* GaCl in Cmcm, #63, ε_[001] = +0.8%, uniaxial: optB88-vdW lowest zone-centre optic mode frequency (negative when imaginary) 48.12 cm-1